Simulation summary

monoclinic Ba2Bi2O5 in P21/c, monoclinic by HSE06+BSE -> spectral reflectance at 589 nm 17.52 %, n at 589 nm 2.439
monoclinic NbPdNi2Si4 in Pm, monoclinic, same cell size and shape as HfPdNi2Si4 by DFT (PBEsol) -> spectral reflectance at 589 nm 50.23 %, n at 589 nm 3.473, imaginary refractive index (589 nm) 2.811, n at 193 nm 1.846, imaginary refractive index (193 nm) 2.705
corundum-type vanadium sesquioxide, ε_biax = -0.5% in the (11-20) plane by DFT (PBEsol) (remark: doubtful) -> spectral reflectance at 589 nm 50.88 %, n at 589 nm 2.236, imaginary refractive index (589 nm) 2.781, n at 193 nm 2.338, imaginary refractive index (193 nm) 1.077
V4GaPb in P4/mmm by r2SCAN+rVV10 -> spectral reflectance at 589 nm 51.10 %, n at 589 nm 3.990, imaginary refractive index (589 nm) 2.781, n at 193 nm 1.508, imaginary refractive index (193 nm) 2.561
cubic MgTi3C in Pm-3m, cubic, same cell size and shape as MgZr3C by DFT (PBEsol) -> spectral reflectance at 589 nm 59.80 %, n at 589 nm 2.787, imaginary refractive index (589 nm) 3.660, n at 193 nm 1.175, imaginary refractive index (193 nm) 1.360
tetragonal CoPt2Ni3Si6 in P4mm, tetragonal, ε_[110] = +1%, uniaxial by DFT (PBEsol) -> spectral reflectance at 589 nm 50.45 %, n at 589 nm 3.524, imaginary refractive index (589 nm) 2.825, n at 193 nm 1.857, imaginary refractive index (193 nm) 2.521
trigonal Sc2Ge2O5 in P-3m1, trigonal by r2SCAN meta-GGA -> spectral reflectance at 589 nm 22.19 %, n at 589 nm 2.726, imaginary refractive index (589 nm) 0.363, n at 193 nm 1.856, imaginary refractive index (193 nm) 1.690
RbCuScF6 in P312, on the lattice of RbCuAlF6 by DFT (PBEsol) -> spectral reflectance at 589 nm 4.940 %, n at 589 nm 1.572, imaginary refractive index (589 nm) 0.000, n at 193 nm 1.593, imaginary refractive index (193 nm) 0.036
SiSe2 in P-3m1 by mBEEF -> spectral reflectance at 589 nm 28.17 %, n at 589 nm 3.256, imaginary refractive index (589 nm) 0.140, n at 193 nm 2.648, imaginary refractive index (193 nm) 2.700
TiTa2S2Se4 in P3m1 by r2SCAN+D3(BJ) -> spectral reflectance at 589 nm 25.79 %, n at 589 nm 2.897, imaginary refractive index (589 nm) 0.654, n at 193 nm 1.823, imaginary refractive index (193 nm) 2.124
NaCuIn2Se4 in Ama2 by DFT (PBEsol) -> spectral reflectance at 589 nm 25.55 %, n at 589 nm 2.933, imaginary refractive index (589 nm) 0.537, n at 193 nm 1.918, imaginary refractive index (193 nm) 1.935
trigonal Sc3As2Se in P-3m1, trigonal, ε_[11-20] = +1.5%, uniaxial by DFT-LDA -> spectral reflectance at 589 nm 37.83 %, n at 589 nm 3.374, imaginary refractive index (589 nm) 1.605, n at 193 nm 1.843, imaginary refractive index (193 nm) 2.021